Crystal; Symmetry; System; Theory; Result
monoclinic Hf2SSeTe2; Cm; 2D sheet, 4 monolayers; PBE+D3(BJ); mean density of states in a window of roughly ±0.2 eV centred on E_F 0.161 states/eV per atom
tetragonal V2N(1 1 0) slab; I41/amd; 5.6 Å thick film; DFT (PBEsol); mean density of states in a window of roughly ±0.2 eV centred on E_F 1.056 states/eV per atom
tetragonal TiSrO3(1 0 0) slab; I4/mcm; 5.5 Å thick film; DFT (PBEsol); γ_surf 1.0 J/m^2
orthorhombic WTaCN; Pmm2; -2% biaxial strain in the (001) plane, indexed on the ordered cell; DFT (PBE); mean density of states in a window of roughly ±0.4 eV centred on E_F 0.107 states/eV per atom